| Crystal | Symmetry | System | Theory | Remark | Result |
|---|---|---|---|---|---|
| Y/Ta co-doped tetragonal ZrO₂ (P42/nmc) with 6.25% Y and 6.25% Ta on the cation sites | - | epitaxially strained to the (001) plane of the polar phase at 0% biaxial strain, in its own lowest-energy orientation, single Zr₂₈Y₂Ta₂O₆₄ SQS | r²SCAN | the same calculation in r2SCAN+rVV10 missed its lab check | energy relative to the polar Pca21 film 22.3 meV per formula unit |
| TaSi2 | P6222 | 0.2 at.% excess Ta | RPBE + transition-state theory with r²SCAN vibrations | the same calculation in r2SCAN missed its lab check on diffusion in compounds; a lower path may exist | Arrhenius activation energy at 300 °C of the net-transport (not tracer) diffusivity of Si (in the basal plane) 1.35 eV; log10 of the net-transport (not tracer) diffusivity of Si in cm²/s at 100 °C (in the basal plane) -21.2; log10 of the net-transport (not tracer) diffusivity of Si in cm²/s at 300 °C (in the basal plane) -14.8; log10 of the net-transport (not tracer) diffusivity of Si in cm²/s at 400 °C (in the basal plane) -13.1 |
| SiF₂CH₃ on the Si-terminated (021) facet of TiSi₂ in the C49 structure (axis convention a < c < b) | - | - | RPBE//rev-vdW-DF2 | the same calculation in rev-vdW-DF2 missed its lab check | formation energy (against CH4(g), SiH4(g), HF(g) and H2(g)) -2.15 eV |
| gas-phase dissociative electron attachment e⁻ + Pt(MeCp) → Pt + MeCp⁻ | - | - | r²SCAN-D4//ωB97X-D3(BJ) | not checked against measurements; a ground state's spin is unsure | thermochemical threshold energy at 0 K 1.41 eV |
| β-gallium(III) oxide | C2/m | point defect C_{Ga}, Ga(tet) site, q = +1, relaxed off-site C, N_defect = 1e20 cm^-3, no scattering by free carriers | PBEsol (partly with r²SCAN force constants) + T-matrix and Boltzmann transport | the same calculation in r2SCAN missed its lab check on dopants that give free carriers | mean phonon-defect scattering rate from the mass change alone (1.5 THz) 0.29 ns⁻¹; mean phonon-defect scattering rate from the mass change alone (2 THz) 1.1 ns⁻¹; mean phonon-defect scattering rate from the mass change alone (3 THz) 5.0 ns⁻¹; mean phonon-defect scattering rate from the mass change alone (4 THz) 19 ns⁻¹; mean phonon-defect scattering rate from the mass change alone (6 THz) 46 ns⁻¹ |
| bare Ru(0001) slab | - | Cl atom (in ClIn; bonded to In) of reacted InCl3 (split into ClIn (on Ru) and 2 × Cl (on Ru)), adsorbed at an areal density of 0.99/nm² | r²SCAN ΔSCF on r²SCAN+rVV10 geometries | its lab check passed, but had no case like this; other products may be lower; a charge-transfer final state, so the main line may lie higher | core-level Cl 2p3/2 binding energy (from the Fermi level, calibrated to one measured line) 198.01 eV |
| MoF₆ on the bare (110) surface of rutile SnO₂ | - | coverage 0.78 per nm², reacted: split into MoF5 (on O and Sn) and F (on Sn), 1 Mo-F bond opened | r²SCAN+rVV10 | not checked against measurements; depends on the slab's thickness; other products may be lower | reactive adsorption energy from the gas (negative if exothermic) -2.45 eV |
| substrate-free HfO₂ film 6 cation layers thick, cut parallel to the (100) plane of the monoclinic P21/c crystal | - | 2 O replaced by NH on each surface per 27 Å² cell | r²SCAN+rVV10 | not checked against measurements | change from the bulk in the spacing between cation layers 1 and 2 (counted from the surface, mean of both faces) -5.8 %; change from the bulk in the spacing between cation layers 2 and 3 (counted from the surface, mean of both faces) -0.4 %; change from the bulk in the spacing between cation layers 3 and 4 (counted from the surface, mean of both faces) -0.2 % |
| the gas-phase ion-pair formation e⁻ + InMe(SH) → In(SH)⁺ + CH3⁻ + e⁻ | - | - | CCSD(T)//ωB97X-D3(BJ) | not checked against measurements | thermochemical threshold energy at 0 K 9.28 eV |
| reaction WO₂(OH)₂(g) + e⁻ → WO(OH)₂(g) + O⁻(g) | - | - | B2GP-PLYP-D3(BJ)//ωB97X-D3(BJ) | not checked against measurements | thermochemical threshold energy at 0 K 5.79 eV |
| wurtzite aluminum nitride | - | point defect O_{N}, +1 charge state, 1 × 10²⁰ defects per cm³, excluding scattering by free carriers, isotropic average | r²SCAN + T-matrix and Boltzmann transport | this method missed its lab check on dopants that give free carriers; the defect's scattering is probably a little low | lattice thermal conductivity at 200 K 583 W/(m K); lattice thermal conductivity at 400 K 200 W/(m K); lattice thermal conductivity at 600 K 122 W/(m K) |
| CH₃CH₂CH₂CH₃* → CH₃CH₂CH₂CH₂* + H* on Ir(211) | - | - | r²SCAN+rVV10//rev-vdW-DF2 | the same calculation in rev-vdW-DF2 missed its lab check | activation barrier from the adsorbed reactant 0.23 eV; energy of the transition state relative to the gas-phase reactant -0.62 eV |
| Co (cobalt) | Fm-3m | point defect Si_{Co} | RPBE | this method missed its lab check | relaxation volume -0.9 Å³; slope of the formation energy with tensile biaxial strain in the (111) plane 15 meV/%; slope of the formation energy with tensile strain under uniaxial stress along [100] 3 meV/% |
| the bcc Mo(110) / 6 atomic planes of rock-salt TiN(001) / bcc Mo(110) junction | - | listed from the bottom up, matched at 7:5:7 surface cells, strained by up to 2.6%, each crystal's close-packed rows turned from the last one's by 9° then 9° | LAK + Landauer transport | the same calculation in r2SCAN missed its lab check on sharp joins of pure metals; an idealized interface | specific resistance 1.54 fΩ m²; mean electron reflection probability 64.4 %; Landauer conductance per area 0.4173 ×10¹⁵ S/m² |
| diamond (carbon) | - | point defect Nb_{C}, chemical potentials referenced to the elemental phases | rev-vdW-DF2 with HSE06 band edges | not converged with the cell's size; not checked against measurements | formation energy with Fermi level in mid gap 13.54 eV; most stable charge with Fermi level in mid gap 0.00 e |
| an N vacancy near the interface of pseudomorphic Al0.25Ga0.75N on GaN(0001) | - | 3.6 Å into the GaN from interface 2, the N face, (000-1), of GaN against Al0.25Ga0.75N, at a site bonded to 4 Ga | HISS | one site in one model; a metastable level in HSE06; the same calculation in HSE06 missed its lab check | transition level above valence band of GaN (+3/+2) 0.93 eV; transition level above valence band of GaN (+2/+1) 0.85 eV |
| an O vacancy near the interface of amorphous HfO2 on amorphous InGaZn4O7 | - | 6.7 Å into the amorphous InGaZn4O7 from interface 1 | HSE | one site in one model; one charge is only metastable; the glass itself may hold the carrier; a lower structure may be missing; this method missed its lab check | transition level above valence band of amorphous InGaZn4O7 (+2/0) 2.95 eV |
| bare Ru(0001) versus amorphous Si₃N₄ with 4.3 NH₂ and 4.3 NH per nm² | - | initial uptake of bis(ethylcyclopentadienyl)ruthenium after the inhibitor N,N-dimethylaniline (100 Pa; a layer with a one-molecule gap in each cell wherever it stays), p_precursor = 10 Pa | transition-state theory on optB88-vdW//r²SCAN+rVV10 (no better than guessing on published processes) | r2SCAN+rVV10 missed its lab check on sticking probabilities; first steps on ideal surfaces, not a film's selectivity; one patch of a glass that a learned potential made; the slab has a lower form; this approach missed its lab check on selectivity; uptake on Ru(0001) is rough; uptake on Si3N4 is rough | log10 of the uptake rate on Ru(0001) over that on Si3N4 (150 °C) 20.4; log10 of the uptake rate on Ru(0001) over that on Si3N4 (250 °C) 17.5; log10 of the uptake rate on Ru(0001) over that on Si3N4 (350 °C) 15.5 |
| adsorbed Mo monomer on clean NiSi(010) (Miller indices referred to the Pnma cell with shortest edge b) | - | - | r²SCAN+rVV10 | the thin slab distorts; the surface is metastable, as it has a lower form | distance to the nearest Si atom (at its lowest site) 2.41 Å; height above the clean surface's outermost atom (at its lowest site) 0.70 Å; Bader charge (at its lowest site) 0.27 e; magnitude of its Hirshfeld spin moment (at its lowest site) 0.61 μB |
| diamond cubic silicon | - | point defect Hfᵢ, charge +1, spin 3/2, about Td symmetry, nucleus: Si with 4 Si at 2.34 to 2.46 Å and 1 Hf at 2.80 Å, 2.8 Å from the atom with the most spin, mean of 6 alike | HSE | the isotropic part lacks core polarization | isotropic ²⁹Si hyperfine coupling a -0.17 MHz; axial ²⁹Si hyperfine coupling b (A∥ = a + 2b) -4.05 MHz |
| HfO₂/SiO₂/Si₀.₇₅Ge₀.₂₅(001) (channel strained to Si) | - | mean line of the regular O atoms inside the amorphous HfO2 in a stack | HSE06 ΔSCF | one small model of the interface; the alloy is an ordered stand-in; includes this model's interface dipole | core-level O 1s binding-energy shift (relative to the mean line inside the amorphous SiO2 on the channel's upper face) -1.34 eV |
| TiO₂:Be,H (rutile, 1 Be_Ti + 2 H_i in 16 f.u.) | - | most stable configuration found, fully relaxed cell, P1 symmetry | DD-PBE0 on r²SCAN+rVV10 geometries | not checked against measurements; the rutile cell is partly reconstructed; the rutile cell can't hold a distortion that may lower it | theoretical band gap 3.29 eV |
| amorphous mixed oxide of indium, gallium and zinc in the atomic proportions 2:1:2 | - | O atom (bonded to 4 In at 2.11 to 2.28 Å), sample 2, generated by quenching, no defect introduced | LAK on r²SCAN geometries | such values missed their lab check; a learned potential made the glass | quadrupole coupling C_Q of ¹⁷O -1.51 MHz |
| amorphous In-Ga-Zn oxide (In:Ga:Zn = 5:1:6) | - | O atom (bonded to 2 In and 2 Zn; to 2 In and 1 Zn without the defect; 3.29 Å from the defect) at an O vacancy holding one H (charge -1; as H on metal; the missing O was bonded to 3 In; nearest metals In at 1.9 Å, In at 2.2 Å, In at 2.4 Å, In at 2.5 Å and Ga at 3.6 Å) | HSE06 on r²SCAN geometries | such values missed their lab check; a learned potential made the glass; it may ionize in a larger cell; metals trap two of the electrons, and in HSE06 such forms are almost never as stable as charge +1; includes a lasting rearrangement of the glass | quadrupole coupling C_Q of ¹⁷O 4.16 MHz |
| WOBr₃* → WBr₃* + O* on W(110) | - | - | harmonic transition-state theory on RPBE//rev-vdW-DF2 | a bond is so stretched that an adsorbate may be little more than its pieces; the barrier may be far too high, as the path may not begin at the reactant's lowest pose; no saddle, as the path falls straight to the products; a reactant or product has no intact minimum; further bonds break past the saddle | log10 of the forward rate constant in s⁻¹ (200 °C) 6.5; log10 of the forward rate constant in s⁻¹ (300 °C) 7.6; log10 of the forward rate constant in s⁻¹ (400 °C) 8.3 |
| reaction COH(a) → CO(a) + H(a) on IrSi(011), Si termination, b < a < c axis convention | - | - | harmonic transition-state theory on optB88-vdW//rev-vdW-DF2 | the same calculation in rev-vdW-DF2 missed its lab check on barriers | log10 of the forward rate constant in s⁻¹ (200 °C) 6.7; log10 of the forward rate constant in s⁻¹ (300 °C) 7.8; log10 of the forward rate constant in s⁻¹ (400 °C) 8.5; log10 of the backward rate constant in s⁻¹ (300 °C, per site at unit coverages) -2.3 |
| orthorhombic antipolar Hf₀.₅Zr₀.₅O₂ (space group No. 61, Pbca) containing lutetium on 3.12% and tantalum on 3.12% of its cation sites | - | zero stress, one Hf₁₅Zr₁₅LuTaO₆₄ special quasirandom structure (SQS) | r²SCAN | not checked against measurements | theoretical band gap (counting any defect levels) 4.20 eV |
| hydrogen-passivated Si₀.₅Ge₀.₅(100)-(2×1) surface with a single H on every dimer atom | - | full inhibitor layer of aniline (bound by aniline → C6H6N* + H*, opening a bond of the surface), 1.22 nm² periodic slab, molecular surface concentration 3.3 nm⁻² | r²SCAN+rVV10 | this layer may not form | mean length of the N-Si bonds to the surface 1.75 Å; mean Bader charge of a molecule's largest adsorbed fragment -0.79 e; change in the cell's dipole moment from the uninhibited surface (positive if its positive end points outward) 0.11 e Å |
| Cu(111) (clean surface) | - | RuO4 adsorbed on a full inhibitor layer of pyrrole (bound by pyrrole → C4H4N* + ½ H2; 4.0 per nm²), supercell area of 1.48 nm² | optB88-vdW//r²SCAN+rVV10 | not checked against measurements | molecular adsorption energy (negative if bound) -2.51 eV |
| O vacancy (V_O) in an MIM stack of monoclinic ZrO₂(010) with TiN(001) electrodes, 5.5 more O atoms/nm² | - | 2.0 angstrom from the electrode's outer atomic plane at interface no. 2, bonding partners 1 Ti and 2 Zr, 9.2×10¹³ per square centimetre | GGA-PBEsol | one site in one model; the defect moves or rebonds away from this site | number of Bader electrons that the electrode gains from the defect 0.93 |
| bare Mo(110) slab | - | surface Mo atom (bonded to 10 Mo, and to I of the adsorbate; level with the adsorbate-free surface's top heavy atom; one of 6 alike) beside reacted SiH2I2 (split into Si (on Mo), 2 × H (on Mo) and 2 × I (on Mo)), adsorbed at an areal density of 0.89/nm² | PBEsol ΔSCF on r²SCAN+rVV10 geometries | its lab check passed, but had no case like this; other products may be lower | core-level Mo 3d5/2 binding energy (from the Fermi level, calibrated to one measured line) 227.64 eV; core-level Mo 3d5/2 binding-energy shift (relative to the substrate's own line) -0.26 eV |
| a Si dangling bond (backed by three Si) near the interface of Al2O3 on Si(001) | - | 0.9 Å into the Si from interface 1, the upper (001) face of Si against Al2O3, total charge 0, reaction: Si-H → bare Si + H in a nearby bond | r²SCAN | one path at one site in one model; the same calculation in HSE06 missed its lab check | forward barrier 1.90 eV |